Computed values

As2BaPd in Cmcm, orthorhombic / DFT (r2SCAN) / 5p-projected electron count per Ba site in the occupied bands: 6.0 / Ba 5p-band center vs. EF (occupied states): -13.38 eV / 4d-projected electron count per Pd site in the occupied bands: 9.2 / Pd 4d-band center vs. EF (occupied states): -3.33 eV / 4s-projected electron count per As site in the occupied bands: 1.8 / As 4s-band center vs. EF (occupied states): -10.81 eV
CuInLa2 in Fm-3m, cubic / DFT (r2SCAN) / CIE L*: 80 / CIELAB a*: -6 / b*: 4 / CIELAB chroma: 7
Ge2PtRb in Cmcm, orthorhombic / DFT (r2SCAN) / ⟨q_Bader⟩(Rb): 0.75 e / ⟨q_Bader⟩(Pt): -1.04 e / ⟨q_Bader⟩(Ge): 0.15 e
BiLa2Rh4Sn3 in P-4m2, tetragonal / DFT (r2SCAN) / 5s-projected electron count per Sn site in the occupied bands: 1.3 / Sn 5s-band center vs. EF (occupied states): -7.93 eV / 5p-projected electron count per Sn site in the occupied bands: 2.6 / Sn 5p-band center vs. EF (occupied states): -3.07 eV / 6s-projected electron count per Bi site in the occupied bands: 1.6 / Bi 6s-band center vs. EF (occupied states): -11.69 eV